At the DFT-PBE level, CdSnO3 (Pnma) (under uniaxial strain of +1.5% in the [010] direction) shows a directionally averaged hole effective mass (harmonic mean) of 2.226 m0, a strain energy of 1.486 meV/atom and a uniaxial stress σ (positive in tension) of 2.667 GPa.
According to MACE-MPA-0 (machine-learned potential), BaSrHf2O6 (Fm-3m) (+1.6% biaxial strain in the (110) plane) has a V/N of 14.8 A^3/atom.
According to DFT (LDA), Ba2RuTaO6 (Fm-3m) has a net spin moment of 0.09 μB per atom.
According to rigid-ion Morse (force field), CoCr2O4 (F-43m) ((111) biaxial strain, ε = -0.75%) has a strain energy of 1.245 meV/atom and an average in-plane stress (σ_xx + σ_yy)/2 (tensile > 0) of -2.554 GPa.
According to mBJ, ScB3N4 (Imm2) (at 3 gigapascals) has a CBM effective mass of 0.52 m0.
According to DFT-PBEsol, NbP (P-6m2) has a density of states within about 0.2 eV of the Fermi energy of 0.250 states/eV per atom, a mean carrier speed at the Fermi energy of 3.210 10⁵ m/s and a relative energy E_rel (reference: I41md structure) of 10.02 meV/atom.
According to DFT-PBE, TiTa4NbC6 (Cm) (uniaxially strained by -4.5% along [010], zero transverse strain) has an average nearest-neighbor distance of 2.170 Å, a minimum first-shell distance around C of 2.153 Å and a longest C–X distance (X = first-shell neighbor) of 2.266 Å.
At the PET-MAD-S 1.6 (machine-learned potential) level, Hg5S3Se2 (R3m) shows a bulk elastic modulus of 50 GPa.
At the DFT-PBE level, GaAlN2 (P3m1) (P3m1-ordered, unlike-pair fraction 17%) shows a calculated band gap E_g of 2.44 eV.
At the SevenNet-l3i5 (machine-learned potential) level, WMoO6 (P4/nmm) (-1% biaxial strain in the (001) plane) shows a V/N of 14.5 A^3/atom.
At the MACE-MPA-0 (machine-learned potential) level, C40 TaSi2 (P6_422) (under biaxial strain of -2.25% in the (11-20) plane, other dimensions fixed) shows a strain energy of 32.91 meV/atom and an average in-plane stress (σ_xx + σ_yy)/2 (tensile > 0) of -17.25 GPa.
At the hybrid DFT (HSE06) level, Ga3PAsSb (Imm2) (lattice parameters set to Al3PAsSb values) shows a calculated minimum direct band gap of 1.007 eV.
At the AM05 level, Zr4C3N (R-3m) shows a density of states within about 0.2 eV of the Fermi energy of 0.165 states/eV per atom.
According to DFT-PBEsol, a nanosheet of PtS2 (+4% equibiaxial in-plane strain) has a CBM depth below vacuum of 4.79 eV.
At the DFT-PBE level, orthorhombic tridymite (SiO2) (C222_1) (under uniaxial strain of -3% in the [010] direction) shows a CBM effective mass of 0.55 m0. When SiO2 (amorphous) is measured, the electron mass is 0.5 m_e (film, tunnelling effective mass, thermally grown thin oxide, Fowler-Nordheim tunnelling).
At the DFT-PBE level, L12 Pt3Ni (Pm-3m) (remark: not the ground state) shows a V/N of 14.6 A^3/atom.